Task: estimate the DFT (r2SCAN) result for an O atom (bonded to 2 In and 2 Zn; 3.11 Å from the defect) at interstitial H (charge -1; as a hydroxyl; nearest metals In at 2.5 Å, In at 2.7 Å, Zn at 2.7 Å, In at 2.7 Å and In at 2.9 Å) in low-density a-InGaZnO₄ model with ρ = 5.53 g·cm⁻³ (remark: such values missed their lab check; a learned potential made the glass; metals trap two of the electrons, and in HSE06 such forms are almost never as stable as charge +1; includes a lasting rearrangement of the glass; the sign means little, as η is near 1).
Answer: ¹⁷O quadrupolar coupling constant C_Q 2.31 MHz and asymmetry parameter of the nuclear quadrupole interaction 0.95

Q: What does LAK ΔSCF on r2SCAN geometries give for a Ga atom (neighbours O at 1.82, 1.83, 1.84 and 1.89 Å; nearest metal Zn at 3.01 Å) in amorphous In-Ga-Zn oxide (In:Ga:Zn = 2:1:1) (defect-free, quenched sample 3) (remark: not checked against measurements; a learned potential made the glass)?
A: The core-electron binding energy shift ΔCEBE of Ga 2p from the Ga mean in the defect-free film is -0.22 eV.

Q: What does hybrid DFT (HSE06) give for Ga-site Ag in beta-Ga₂O₃ [C2/m] (on the Ga site with 6 O neighbours at a mean 2.00 Å, net spin 2 μB at charge 0 and 1 μB at charge -1) (remark: such barriers missed their lab check, and real ones can be far lower)?
A: The Marcus electron-capture barrier, q = 0 is 0.21 eV.

Task: estimate the optB88-vdW//rev-vdW-DF2 result for the reaction MoCp2Cl* → MoCpCl* + (Cp)* on Mo(110) (remark: the same calculation in rev-vdW-DF2 missed its lab check; further bonds break past the saddle).
Answer: activation barrier relative to the adsorbed reactant 0.34 eV

Q: What does r2SCAN+rVV10 give for a freestanding rutile-type SnO₂ (P42/mnm) nanosheet with (100) faces and a thickness of 6 cation layers (2×1 cell, with 1 NH3 taken up on each face per 30 Å² cell) (remark: not checked against measurements)?
A: The in-plane surface stress τ in the direction of the 6.40 Å cell vector (positive in tension) is 3.48 N/m, the surface stress in the in-plane direction orthogonal to the 6.40 Å edge of the surface cell (positive values tensile) is -0.31 N/m and the absolute in-plane shear surface stress parallel to the 6.40 Å cell edge is 0.00 N/m.

Task: estimate the DFT (r2SCAN) result for ZrO₂:La,Y (P21/c monoclinic), La on 3.12% and Y on 3.12% of cation sites, compensating vacancies on 1.56% of O sites (stress-free, one quasi-random Zr30LaYO63 cell) (remark: not checked against measurements).
Answer: average ion-clamped dielectric constant ε∞ 4.79

Task: estimate the r2SCAN-D4//PBE0-D3(BJ) result for the gas-phase reaction La(nPr)3 → LaH(nPr)2 + propene (remark: not checked against measurements).
Answer: ΔrH(298 K) 118.2 kJ mol⁻¹

Q: What does optB88-vdW//r2SCAN+rVV10 give for the reaction [C7H5O]* + Hf(NMe2)4 → NMe2* + [C7H5O]Hf(NMe2)3* (Hf(NMe2)4 = tetrakis(dimethylamido)hafnium) at a full inhibitor layer of benzaldehyde (bound by benzaldehyde → C7H5O* + ½ H2; 2.5 per nm²) on bare Ru(0001) (1.57 nm² cell) (remark: not checked against measurements; from a constrained structure, not a true saddle)?
A: The saddle-point energy relative to the isolated reactants is 1.30 eV and the barrier height measured from the adsorbed state is 2.40 eV.